DFT results

compound; symmetry; theory; formation energy [eV/atom]
cubic Cs₂NiBr₆; No. 225; r2SCAN+rVV10; -1.16
rhombohedral Ba₂TeI₂; No. 166; r2SCAN+rVV10; -2.04
hexagonal SrBi; No. 194; DFT (r2SCAN); -1.02
NaZnAs; Pnma; r2SCAN+rVV10; -0.53
MgAuAl2; Cmcm; DFT-PBEsol; -0.40
cubic Nb₁₂AlSiSb₂; No. 202; DFT (r2SCAN); -0.33
trigonal LiAlP₂S₆; No. 163; r2SCAN+rVV10; -0.78
orthorhombic MgPdAl; No. 62; DFT (r2SCAN); -0.64
rhombohedral SrSn₃; No. 160; DFT (r2SCAN); -0.39
MoIrB2; Imm2; r2SCAN+rVV10; -0.26
orthorhombic Cs₂MgSe₂; No. 72; DFT (r2SCAN); -1.49
Sn6SiO8; F-43m; hybrid DFT (HSE06); -1.54
tetragonal PtCuBe₂; No. 139; DFT (r2SCAN); -0.47
orthorhombic TaIBr₃; No. 71; r2SCAN+D4; -0.93
monoclinic Li₃NbO₄; No. 5; hybrid DFT (HSE06); -2.50
LiNbSi2; I4/mmm; DFT (r2SCAN); -0.30